Simulation summary

At the r2SCAN level, ScZnGaSn in Pmmm shows a bulk modulus of 77 GPa.
At the r²SCAN shifted to the HSE06 gap level, hexagonal CuAgY2O4 in P-6m2, hexagonal shows a photon energy hν at the 1 per micron onset of direct absorption of 4.02 eV, a calculated absorption edge offset above Eg of 0.61 eV, a photon energy hν at the 10 per micron onset of direct absorption of 4.28 eV, an absorption coefficient at 589 nm from direct transitions of 0.00 per μm and a maximum theoretical PV efficiency for a 0.5-micrometer-thick absorber (direct absorption only) of 0.0 %.
According to r2SCAN, orthorhombic Ir2V3Ta3 in Pmm2, orthorhombic has a mean Bader basin volume V_Bader of Ta of 14.5 Å³, a mean Bader basin volume V_Bader of V of 11.0 Å³ and a mean Bader basin volume V_Bader of Ir of 23.1 Å³.
According to r2SCAN, hexagonal Zn15Ir in P-6m2, hexagonal has a reflectivity for light of wavelength 450 nm of 67 %, a reflectivity for light of wavelength 550 nm of 63 %, a reflectivity for light of wavelength 633 nm of 65 % and a reflectivity for light of wavelength 650 nm of 65 %.
At the r2SCAN level, rhombohedral FeMnN2 in R3m, rhombohedral shows a volume-normalised absorption cross-section of a small spherical particle in water over 400–700 nm of 17 μm²/μm³ and a volume-normalised absorption cross-section of a small spherical particle in water over 700–1350 nm of 6.5 μm²/μm³.
According to r2SCAN, Sc2Ni9Sn in P4/mmm has an elastic shear modulus of 80.9 GPa, a Young's modulus (Y) of 209 GPa, a Poisson's ratio (μ) of 0.29, a density of 8.19 g/cc, a bulk modulus −V(∂P/∂V) of 170 GPa and a universal anisotropy index A^U of 0.52.
According to r²SCAN+rVV10, rhombohedral Ba3As in R-3m, rhombohedral has a 5p orbital population per Ba atom (occupied states) of 6.0, an occupied Ba 5p band centre relative to EF of -14.52 eV, a 4s orbital population per As atom (occupied states) of 1.8, an occupied As 4s band centre relative to EF of -9.70 eV, a 4p orbital population per As atom (occupied states) of 5.0 and an occupied As 4p band centre relative to EF of -1.79 eV.
According to r2SCAN, monoclinic GaZn2AsO6 in C2/c, monoclinic has an As–O nearest-neighbor distance of 1.77 angstrom, a Ga–O nearest-neighbor distance of 1.92 angstrom and a Zn–O nearest-neighbor distance of 1.92 angstrom.